With PBEsol, we obtain for tetragonal ordered Sc0.5In0.5N (P-4m2, No. 115) ((001)-plane biaxial strain: -1%) a longitudinal speed of sound in a polycrystal of 6.174 km/s, a transverse speed of sound in a polycrystal of 2.840 km/s and an elastic Debye temperature of 389.2 K.